| formula | case | functional | remark | result |
|---|---|---|---|---|
| gaseous Nb(NtBu)Br2 | name: dibromo(tert-butylimido)niobium | PBE0-D3(BJ)//ωB97X-D3(BJ) | not checked against measurements | vertical ionization energy 7.85 eV; adiabatic ionization energy 7.43 eV; vertical electron affinity 1.41 eV; adiabatic electron affinity 1.79 eV; anion vertical detachment energy 2.01 eV |
| gaseous SnH2(C2H4) | name: (ethylene)dihydridotin | r2SCAN-D4//ωB97X-D3(BJ) | not checked against measurements | vertical ionization energy 8.11 eV; adiabatic ionization energy 7.65 eV; adiabatic electron affinity (the anion is in loosely held pieces) 0.79 eV; anion vertical detachment energy (the anion is in loosely held pieces) 1.44 eV |
| gaseous SnF2(NH2) | name: amidodifluorotin | ωB97M-V//ωB97X-D3(BJ) | not checked against measurements | vertical ionization energy 9.67 eV; vertical electron affinity 2.59 eV; adiabatic electron affinity 3.24 eV; anion vertical detachment energy 3.79 eV |
| gaseous HfCpCl2 | name: dichloro(cyclopentadienyl)hafnium | ωB97M-V//ωB97X-D3(BJ) | not checked against measurements | vertical ionization energy 6.82 eV; adiabatic ionization energy 6.72 eV; vertical electron affinity 0.60 eV |
| gaseous Ti(MeCp)I3 | name: triiodo(methylcyclopentadienyl)titanium | ωB97M-V//ωB97X-D3(BJ) | not checked against measurements | vertical ionization energy 8.51 eV; adiabatic ionization energy (the cation is rearranged) 8.31 eV |
| gaseous Al(iPr)Cl | name: chloro(isopropyl)aluminium | B2GP-PLYP-D3(BJ)//ωB97X-D3(BJ) | not checked against measurements | vertical ionization energy 7.46 eV; vertical electron affinity 1.10 eV; adiabatic electron affinity 1.49 eV; anion vertical detachment energy 1.79 eV |
| gaseous Hmmp | name: 1-methoxy-2-methyl-2-propanol | CCSD(T)//ωB97X-D3(BJ) | - | vertical ionization energy 10.19 eV; adiabatic ionization energy 8.93 eV |
| gaseous GaMe(OMe) | name: methoxo(methyl)gallium | PBE0-D3(BJ)//ωB97X-D3(BJ) | not checked against measurements | vertical ionization energy 7.61 eV; adiabatic ionization energy 6.60 eV; vertical electron affinity 0.93 eV; adiabatic electron affinity 1.35 eV; anion vertical detachment energy 1.60 eV |
| gaseous InMe3(NMe3) | name: trimethyl(trimethylamine)indium | ωB97M-V//ωB97X-D3(BJ) | not checked against measurements | vertical ionization energy 8.42 eV; adiabatic ionization energy 7.40 eV |
| gaseous SMe | name: methanethiyl radical | r2SCAN-D4//ωB97X-D3(BJ) | not checked against measurements | vertical ionization energy 9.15 eV; vertical electron affinity 1.65 eV; anion vertical detachment energy 1.73 eV |
| gaseous AlMe3(AsH3) | name: (arsine)trimethylaluminium | CCSD(T)//ωB97X-D3(BJ) | not checked against measurements | vertical ionization energy 9.33 eV; adiabatic ionization energy 8.29 eV; adiabatic electron affinity (the anion is in loosely held pieces) 0.44 eV; anion vertical detachment energy (the anion is in loosely held pieces) 2.66 eV |
| gaseous TaCl2(NH2) | name: amidodichlorotantalum | r2SCAN-D4//ωB97X-D3(BJ) | not checked against measurements; a ground state's spin is unsure | vertical ionization energy 7.39 eV; adiabatic ionization energy 6.84 eV; vertical electron affinity 0.66 eV; adiabatic electron affinity 0.73 eV; anion vertical detachment energy 0.94 eV |
| gaseous ZnEt2(NMe3) | name: diethyl(trimethylamine)zinc | B2GP-PLYP-D3(BJ)//ωB97X-D3(BJ) | not checked against measurements | vertical ionization energy 7.74 eV; adiabatic ionization energy 6.90 eV |
| gaseous Rh(CO)2 | name: dicarbonylrhodium | r2SCAN-D4//ωB97X-D3(BJ) | not checked against measurements | vertical ionization energy 8.35 eV; vertical electron affinity 1.49 eV; adiabatic electron affinity 2.23 eV; anion vertical detachment energy 2.47 eV |
| gaseous InMe2(OSiH3) | name: dimethyl(siloxo)indium | CCSD(T)//ωB97X-D3(BJ) | not checked against measurements | vertical ionization energy 9.77 eV; adiabatic ionization energy 8.83 eV; adiabatic electron affinity 0.79 eV; anion vertical detachment energy 1.72 eV |
| gaseous AlF3(py) | name: trifluoro(pyridine)aluminium | ωB97M-V//ωB97X-D3(BJ) | not checked against measurements | vertical ionization energy 10.98 eV; adiabatic ionization energy 10.56 eV; vertical electron affinity 0.64 eV; adiabatic electron affinity 1.14 eV; anion vertical detachment energy 1.46 eV |